Simulation summary

| Compound | Symmetry | Case | Functional | Result |
|---|---|---|---|---|
| hexagonal AlAgMg₂ | P6₃/mmc | constrained to the Mg₂PdAl lattice | DFT (LDA) | density of states N(E) averaged over approximately EF ± 0.2 eV 0.273 states/eV per atom |
| rhombohedral Ni₃Si₂ | R3̄m | - | optPBE-vdW | density of states N(E) averaged over approximately EF ± 0.2 eV 0.564 states/eV per atom |
| Mn2CoB2 | Cmmm | - | DFT-PBEsol | density of states N(E) averaged over approximately EF ± 0.2 eV 0.816 states/eV per atom; DOS spin polarization near EF 0.58 %; isotropic shear modulus μ (Hill approximation) 155.6 GPa; VRH-averaged elastic modulus E 382.0 GPa; highest spin magnetic moment among all atomic sites 1.732 Bohr magnetons; Poisson's ratio (Hill) 0.228 |
| hexagonal VSe | P6̄m2 | constrained to the TiSe lattice | r2SCAN+rVV10 | density of states N(E) averaged over approximately EF ± 0.2 eV 1.012 states/eV per atom; ⟨vF⟩ 2.673 10⁵ m/s |
| BePbSb2 | I-42d | -1% biaxial strain in the (100) plane | DFT-PBEsol | density of states N(E) averaged over approximately EF ± 0.2 eV 0.151 states/eV per atom; ΔE vs. the undeformed cell 1.206 meV per atom; average of the two in-plane principal stresses (tension taken as positive) -0.681 GPa |
| Nb2Ag | P4/nmm | - | DFT (LDA) | density of states N(E) averaged over approximately EF ± 0.2 eV 0.834 states/eV per atom |
| tetragonal YMg₂Si₂ | P4/mmm | biaxial ε∥ = -1.6%, (001) plane | DFT-PBEsol | density of states N(E) averaged over approximately EF ± 0.2 eV 0.383 states/eV per atom; ΔE vs. the undeformed cell 4.933 meV per atom; average of the two in-plane principal stresses (tension taken as positive) -2.500 GPa |
| rhombohedral Hf₅Si | R32 | - | vdW-DF2 | density of states N(E) averaged over approximately EF ± 0.2 eV 0.730 states/eV per atom |
| PdCl4 | I41md | - | r2SCAN+SOC | density of states N(E) averaged over approximately EF ± 0.2 eV 0.670 states/eV per atom |
| tetragonal ZnYCdCa | P4mm | - | DFT (LDA) | density of states N(E) averaged over approximately EF ± 0.2 eV 0.789 states/eV per atom; ⟨vF⟩ 3.576 10⁵ m/s |
| hexagonal Cu₃Ru | P6̄m2 | - | DFT-PBEsol | density of states N(E) averaged over approximately EF ± 0.2 eV 0.778 states/eV per atom; isotropic shear modulus μ (Hill approximation) 66.93 GPa; VRH-averaged elastic modulus E 180.8 GPa; c11 313.7 GPa; c12 196.8 GPa; c13 119.0 GPa |
| tetragonal ZnLaSi | I4̄m2 | - | vdW-DF2 | density of states N(E) averaged over approximately EF ± 0.2 eV 0.623 states/eV per atom |